In4TeSe2S (space group Fmm2), -3% biaxial strain in the (001) plane by r2SCAN -> strain energy Es 10.45 meV atom⁻¹, average in-plane normal stress (+ tensile, − compressive) -1.977 GPa
tetragonal Sc₂O₂Te (space group I4/mmm) by LAK -> average volume per atom 16.8 Å3/atom
rhombohedral Mg₂CdZn₂O₅ (space group R3m), -3% uniaxial strain along [0001] by PET-OMAD-S (machine-learned potential) -> strain energy Es 5.828 meV atom⁻¹, axial stress under uniaxial loading (tensile positive) -4.807 GPa
TiO₂ (anatase), +0.5% uniaxial strain along [110] by PBE -> εs 61.9; vs measured: unstrained TiO2 (anatase, I41/amd): static permittivity 31 (298 K, at 1 MHz)